Formula; System; Functional; Remark; ¹⁷O quadrupolar coupling constant C_Q [MHz]
amorphous InGaZnO₄ quenched at 3 K/ps; "O atom (bonded to 1 Ga and 3 Zn; 3.21 Å from the defect) at an O vacancy holding two H (charge 0; as two H on metals; the missing O was bonded to 3 In and 1 Zn; nearest metals Zn at 1.9 Å, In at 2.2 Å, In at 2.2 Å, In at 2.3 Å and Ga at 3.1 Å)"; HSE06 on r2SCAN geometries; "such values missed their lab check; a learned potential made the glass; the sign means little, as η is near 1"; -2.11